| formula | functional | result |
|---|---|---|
| Σ25 (534)[11-2] symmetric tilt grain boundary in CsCl-type RuAl | r2SCAN | nearest-neighbor Al-Al distance (shortest) 2.49 Å; shortest Al–Ru interatomic distance 2.37 Å; nearest-neighbor Ru-Ru distance (shortest) 2.42 Å |
| Σ29 (423)[11-2] symmetric tilt grain boundary in CsCl-type IrAl | r2SCAN | nearest-neighbor Al-Al distance (shortest) 2.70 Å; shortest Al–Ir interatomic distance 2.38 Å; nearest-neighbor Ir-Ir distance (shortest) 2.57 Å |
| Σ5 (430)/(100)[001] asymmetric tilt grain boundary in fcc Al | r2SCAN | nearest-neighbor Al-Al distance (shortest) 2.55 Å |
| the Σ3 (22-1)/(001)[1-10] asymmetric tilt grain boundary in CsCl-type RhAl | r2SCAN | nearest-neighbor Al-Al distance (shortest) 2.73 Å; shortest Al–Rh interatomic distance 2.44 Å; nearest-neighbor Rh-Rh distance (shortest) 2.78 Å |
| the Σ3 (110)/(114)[1-10] asymmetric tilt grain boundary in CsCl-type NiAl | r2SCAN | nearest-neighbor Al-Al distance (shortest) 2.60 Å; shortest Al–Ni interatomic distance 2.34 Å; nearest-neighbor Ni-Ni distance (shortest) 2.39 Å |